ordered TiNiGe0.5Si0.5(010) surface (#26), 7.0 Å thick by r²SCAN → electronic density of states near the Fermi level (within about 0.2 eV) 0.961 states/eV per atom
Mo3ReS4Se4 (#44), Sc on the Mo site (Sc_Mo) (next to 4 S and 2 Se), 1-in-6 replacement by r2SCAN+rVV10 → cell parameter a 3.267 angstrom, lattice parameter b 25.32 angstrom, cell parameter along the c axis 5.669 angstrom, mean distance between the dopant and its 6 nearest neighbours 2.522 angstrom, change in average atomic volume 1.361 %
Mg3HfTi2Pd6 (#65) by GGA-PBEsol → electronic density of states near the Fermi level (within about 0.4 eV) 0.856 states/eV per atom, maximum phonon frequency at Γ (simulation cell) 267.4 1/cm
Au5Cu4, (001) film, about 7 Å thick by GGA-PBEsol → calculated energy gap 0.00 eV